Simulation summary

Within harmonic transition-state theory on optB88-vdW//rev-vdW-DF2, conversion of surface-bound cyclo[CCCH2CH2CHCHCH2CH] to cyclo[CCCH2CH2CCHCH2CH] by O adatoms, with OH* as co-product, on Rh(211) (remark: the same calculation in rev-vdW-DF2 missed its lab check on barriers) is found to have a log₁₀(k1/s⁻¹), forward step, per site with θ = 1 for each adsorbed reactant, T = 200 °C of -2.9, a log₁₀(k1/s⁻¹), forward step, per site with θ = 1 for each adsorbed reactant, T = 300 °C of -0.1, a log₁₀(k1/s⁻¹), forward step, per site with θ = 1 for each adsorbed reactant, T = 400 °C of 1.9 and a log10 of the reverse rate constant in s⁻¹ at 300 °C, per site at unit coverages of 1.3.
Within r2SCAN+rVV10, lone tin atom on a free-standing one-layer 1H-WS2 membrane with a small pore of two neighbouring missing S columns (where the atom settles on the sheet) is found to have a Bader charge on the Sn atom of 0.52 e, a Hirshfeld magnetic moment of Sn of 0.00 μ_B, a total magnetic moment of 0 μ_B and a r_min(Sn–W) of 2.86 angstrom.
gaseous BHCl (name: chlorohydridoboron) was studied in B2GP-PLYP-D3(BJ)//ωB97X-D3(BJ), where its adiabatic ionization energy equals 7.53 eV.
Within HSE06 on r2SCAN geometries, an In atom (bonded to 5 O; 3.95 Å from the defect) at interstitial H (charge -1; as H on metal; nearest metals In at 1.8 Å, In at 2.1 Å, In at 3.1 Å, In at 3.5 Å and In at 3.7 Å) in amorphous InGaO_x (In/Ga = 3/1) (remark: such values missed their lab check, which had only other elements; a learned potential made the glass; usually not the lowest form at this charge) is found to have a ¹¹⁵In nuclear quadrupole coupling constant (C_Q) of 251 MHz.